Computed values

The O atom (of those within 4 Å) whose 1s level changes most at an O vacancy holding one H (charge -1; with two electrons trapped on metals) in InGaZnO₄ in the amorphous phase was studied in HSE06 on r²SCAN geometries (remark: such values missed their lab check; a learned potential made the glass; some sites may ionize in a larger cell; some sites aren't minima in HSE06; some sites include a lasting rearrangement of the glass; most sites are probably less stable than at charge +1), where its mean magnitude of the ¹⁷O quadrupolar coupling constant C_Q over 47 sites equals 4.07 MHz, its smallest magnitude of C_Q = e²qQ/h for ¹⁷O among 47 sites equals 1.78 MHz, its largest absolute ¹⁷O quadrupole coupling constant C_Q among 47 sites equals 6.53 MHz, its 1σ scatter of absolute ¹⁷O C_Q values over 47 sites equals 1.21 MHz, its mean absolute nuclear quadrupole coupling constant C_Q of oxygen-17 across the 4 sites bonded to 2 gallium and 1 zinc neighbours equals 4.90 MHz and its mean absolute nuclear quadrupole coupling constant C_Q of oxygen-17 across the 4 sites bonded to 1 gallium and 2 zinc neighbours equals 4.25 MHz.